Computed values

monoclinic HfO₂ (space group P2₁/c), As_Hf, charge 0, spin 1/2, about C1 symmetry, nucleus: O with 3 Hf at 2.09 to 2.20 Å and 1 As at 2.40 Å, 2.4 Å from the atom with the most spin
functional: hybrid DFT (HSE06)
remark: this charge is never the stable one
p-projected spin magnetization within the atom's PAW sphere: 0.048 electrons